AgCoCl₃ (space group Cmc2₁, #36), freestanding sheet, 1 ML | rVV10 (remark: not the ground state) | energy of cleavage: 0.27 J/m^2
TaSn₂S₆ (space group C2/m, #12), freestanding sheet, 1 ML | r2SCAN+D3(BJ) | energy of cleavage: 0.31 J/m^2
indium(II) sulfide (space group R-3m, #166), freestanding sheet, 1 ML | r2SCAN+D3(BJ)-ATM+SOC | energy of cleavage: 0.22 J/m^2
Ge₃AsP₂ (space group C2/m, #12), freestanding sheet, 1 ML | r2SCAN+D3(BJ) | energy of cleavage: 0.33 J/m^2
ordered MoS₀.₅Se₀.₅Te (space group C2/m, #12), freestanding sheet, 1 ML | r2SCAN+D3(BJ) | energy of cleavage: 0.44 J/m^2
ordered GaSe₀.₅S₀.₅ (space group Pmn2₁, #31), freestanding sheet, 1 ML | HSE06+D3 | energy of cleavage: 0.19 J/m^2
LaH₂I (space group R-3m, #166), freestanding sheet, 1 ML | r2SCAN+D3(BJ) | energy of cleavage: 0.25 J/m^2
AgSeO3 (space group P21/m), sheet, 1 layer | rVV10 | energy of cleavage: 0.61 J/m^2
H₄NI phase III, freestanding sheet, 1 ML | rVV10 | energy of cleavage: 0.35 J/m^2
ordered HfSSe₀.₆Te₀.₄ (space group Cm, #8), freestanding sheet, number of layers: 2 | HSE06+D3 | energy of cleavage: 0.25 J/m^2
Bi₅SbSe₃Te₆ (space group Cm, #8), freestanding sheet, number of layers: 2 | PET-OMAD-S+D3(BJ) (machine-learned potential) | energy of cleavage: 0.67 J/m^2
TaMoSe₄ (space group Pm, #6), freestanding sheet, number of layers: 3 | r2SCAN+D3(BJ) | energy of cleavage: 0.51 J/m^2
digallium trisulfide (space group Cmc2₁, #36), freestanding sheet, number of layers: 2 | PET-OMAD-S+D3(BJ) (machine-learned potential) | energy of cleavage: 0.49 J/m^2
BiTe2Br4 (space group P-1), sheet, 1 layer | r2SCAN+D3(BJ) | energy of cleavage: 0.29 J/m^2
NiO2 (space group P63mc), sheet, 3 layers | optPBE-vdW | energy of cleavage: 0.39 J/m^2
HgPH₃ (space group P2₁/m, #11), freestanding sheet, number of layers: 2 | rVV10 | energy of cleavage: 0.30 J/m^2